Computed values

Ba4Sn3O10 (space group Cmce) / r²SCAN / nearest neighbours (Sn–O) 1.97 Å / nearest neighbours (Ba–O) 2.52 Å
LaYAg2Pb2 (space group P3m1) / r²SCAN / nearest neighbours (Ag–Pb) 2.86 Å / nearest neighbours (Y–Ag) 3.11 Å / nearest neighbours (La–Ag) 3.24 Å
TiVRuAl (space group F-43m) / r²SCAN / nearest neighbours (Ti–Ru) 2.66 Å / nearest neighbours (V–Al) 2.66 Å
Ca3Cu6(PO4)8 (space group P1) / r²SCAN / nearest neighbours (P–O) 1.48 Å / nearest neighbours (Cu–O) 1.79 Å / nearest neighbours (Ca–O) 2.22 Å
PrRhSn (space group P-62m) / r²SCAN / nearest neighbours (Rh–Sn) 2.80 Å / nearest neighbours (Pr–Rh) 3.08 Å
Ta2V3Mo6 (space group C2/m) / r²SCAN / nearest neighbours (Mo–Mo) 2.63 Å / nearest neighbours (V–Mo) 2.64 Å / nearest neighbours (Ta–V) 2.72 Å
Cs2EuV4O12 (space group P4/mmm) / r²SCAN / nearest neighbours (V–O) 1.65 Å / nearest neighbours (Eu–O) 2.53 Å / nearest neighbours (Cs–O) 3.18 Å
Rb4Pa3NpS12 (space group Im-3m) / r2SCAN+rVV10 / nearest neighbours (Np–S) 2.60 Å / nearest neighbours (Pa–S) 2.61 Å / nearest neighbours (Rb–S) 3.69 Å
B17H17S2 (space group P-1) / r2SCAN+rVV10 / nearest neighbours (B–H) 1.18 Å / nearest neighbours (B–B) 1.71 Å / nearest neighbours (B–S) 1.86 Å
HfTa3Nb (space group Cmcm) / r²SCAN / nearest neighbours (Ta–Nb) 2.84 Å / nearest neighbours (Hf–Ta) 2.91 Å / nearest neighbours (Ta–Ta) 2.91 Å
LaAu5In (space group I-4m2) / r²SCAN / nearest neighbours (Au–In) 2.74 Å / nearest neighbours (Au–Au) 2.81 Å / nearest neighbours (La–Au) 3.14 Å
Cm2Tc2O7 (space group Fd-3m) / r²SCAN / nearest neighbours (Tc–O) 2.02 Å / nearest neighbours (Cm–O) 2.25 Å
RbCa2Cl5 (space group Immm) / r2SCAN+rVV10 / nearest neighbours (Ca–Cl) 2.68 Å / nearest neighbours (Rb–Cl) 3.48 Å
CeTe4Br6 (space group C2/m) / r2SCAN+rVV10 / nearest neighbours (Te–Te) 2.71 Å / nearest neighbours (Ce–Br) 2.75 Å
Na6O(SeO4)2 (space group Fm-3m) / r²SCAN / nearest neighbours (Se–O) 1.65 Å / nearest neighbours (Na–O) 2.34 Å
Fe3Pt4Ga (space group Pmmm) / r²SCAN / nearest neighbours (Fe–Pt) 2.63 Å / nearest neighbours (Pt–Ga) 2.69 Å
CaIrGe2 (space group Cmcm) / r²SCAN / nearest neighbours (Ir–Ge) 2.40 Å / nearest neighbours (Ca–Ge) 3.20 Å
K4MgU3N8 (space group R-3m) / r²SCAN / nearest neighbours (U–N) 2.17 Å / nearest neighbours (Mg–N) 2.38 Å / nearest neighbours (K–N) 2.82 Å
CoAu8 (space group I4/mmm) / r²SCAN / nearest neighbours (Au–Au) 2.82 Å / nearest neighbours (Co–Au) 2.84 Å
CaPt2SnSb (space group P21/m) / r²SCAN / nearest neighbours (Pt–Sb) 2.60 Å / nearest neighbours (Pt–Sn) 2.68 Å / nearest neighbours (Ca–Pt) 3.13 Å
Mg2Zr (space group I4/mmm) / r²SCAN / nearest neighbours (Mg–Mg) 3.12 Å / nearest neighbours (Mg–Zr) 3.16 Å
bcc aluminum / r²SCAN / nearest neighbours (Al–Al) 2.76 Å
HoAgZrS4 (space group Imma) / r²SCAN / nearest neighbours (Ag–S) 2.53 Å / nearest neighbours (Zr–S) 2.56 Å / nearest neighbours (Ho–S) 2.70 Å
FeNb4Te4 (space group Pbam) / r2SCAN+rVV10 / nearest neighbours (Fe–Fe) 2.40 Å / nearest neighbours (Fe–Nb) 2.62 Å / nearest neighbours (Nb–Te) 2.83 Å